one N atom replacing one O atom in a-InGaZnO4, where the host O had one 1.82 Å bond to Ga and two bonds to In of 2.10 and 2.11 Å; HISS (remark: a learned potential made the glass; not checked against measurements, and a related check on crystals missed; one site in one model); reaction energy of filling the O vacancy (negative if favourable) (from ½N2, charge 0 when empty and -1 when filled, Fermi level at the conduction band minimum): 0.12 eV; reaction energy of filling the O vacancy (negative if favourable) (from ½N2, charge +2 when empty and -1 when filled, Fermi level at the conduction band minimum): -0.90 eV
amorphous gallium zinc oxide (1:2 Ga:Zn) with one O replaced by F, O site originally coordinated by Ga (1.87 Å) and three Zn (1.99, 2.20 and 2.21 Å); HISS (remark: a learned potential made the glass; not checked against measurements; one site in one model); reaction energy of filling the O vacancy (negative if favourable) (from ½F2, charge 0 when empty and +1 when filled, Fermi level at the conduction band minimum): -3.79 eV; reaction energy of filling the O vacancy (negative if favourable) (from ½F2, charge +2 when empty and +1 when filled, Fermi level at the conduction band minimum): -5.75 eV
F on O's site in amorphous In-Zn oxide (In:Zn = 1:1), at an O site originally bonded to Zn at 1.95 Å, In at 2.07 Å, Zn at 2.08 Å, In at 2.14 Å; HSE06 (relaxed in HSE06) (remark: a learned potential made the glass; not checked against measurements; one site in one model); reaction energy of filling the O vacancy (negative if favourable) (from ½F2, charge 0 when empty and +1 when filled, Fermi level at the conduction band minimum): -4.38 eV; reaction energy of filling the O vacancy (negative if favourable) (from ½F2, charge +2 when empty and +1 when filled, Fermi level at the conduction band minimum): -4.56 eV
N occupying the oxygen site in amorphous 4:2:3 In-Ga-Zn oxide, O position, pre-defect bond distances (Å): 1.82 (Ga), 1.97 (Zn), 2.02 (Zn), 2.26 (In); r²SCAN (remark: a learned potential made the glass; not checked against measurements, and a related check on crystals missed; one site in one model); reaction energy of filling the O vacancy (negative if favourable) (from ½N2, charge 0 when empty and -1 when filled, Fermi level at the conduction band minimum): 0.60 eV; reaction energy of filling the O vacancy (negative if favourable) (from ½N2, charge +2 when empty and -1 when filled, Fermi level at the conduction band minimum): 1.48 eV
Cl occupying the oxygen site in amorphous 10:1:1 In-Ga-Zn oxide, O site, d(In–O) = 2.01, 2.12, 2.14 Å in the defect-free cell; HSE06 (remark: a learned potential made the glass; not checked against measurements; one site in one model); reaction energy of filling the O vacancy (negative if favourable) (from ½Cl2, charge 0 when empty and +1 when filled, Fermi level at the conduction band minimum): -1.41 eV; reaction energy of filling the O vacancy (negative if favourable) (from ½Cl2, charge +2 when empty and +1 when filled, Fermi level at the conduction band minimum): -1.69 eV
F on O's site in amorphous In-Ga-Zn oxide (In:Ga:Zn = 5:1:3), at an O site originally bonded to Zn at 1.99 Å, In at 2.05 Å, In at 2.09 Å; HSE06 (remark: a learned potential made the glass; not checked against measurements; one site in one model); reaction energy of filling the O vacancy (negative if favourable) (from ½F2, charge 0 when empty and +1 when filled, Fermi level at the conduction band minimum): -4.41 eV; reaction energy of filling the O vacancy (negative if favourable) (from ½F2, charge +2 when empty and +1 when filled, Fermi level at the conduction band minimum): -4.45 eV
N occupying the oxygen site in amorphous 3:1:1 In-Ga-Zn oxide, O site, d(In–O) = 2.09, 2.12, 2.15 Å in the defect-free cell; r²SCAN (remark: a learned potential made the glass; not checked against measurements, and a related check on crystals missed; one site in one model); reaction energy of filling the O vacancy (negative if favourable) (from ½N2, charge +2 when empty and -1 when filled, Fermi level at the conduction band minimum): 2.22 eV
amorphous indium zinc oxide (2:1 In:Zn) with one O replaced by F, O site, d(In–O) = 2.09, 2.09, 2.12 Å in the defect-free cell; HSE06 (remark: a learned potential made the glass; not checked against measurements; one site in one model); reaction energy of filling the O vacancy (negative if favourable) (from ½F2, charge 0 when empty and +1 when filled, Fermi level at the conduction band minimum): -4.44 eV; reaction energy of filling the O vacancy (negative if favourable) (from ½F2, charge +2 when empty and +1 when filled, Fermi level at the conduction band minimum): -3.30 eV